- weberite calcium pyroantimonate, Co incorporated on the Sb sublattice (Co_Sb), 4d position, fractional coordinates 0.25, 0.25, 0.75, optimal growth conditions for forming this defect: r2SCAN with HSE06 band edges (remark: further charges may be stable) defect formation enthalpy with the Fermi energy at midgap 1.37 eV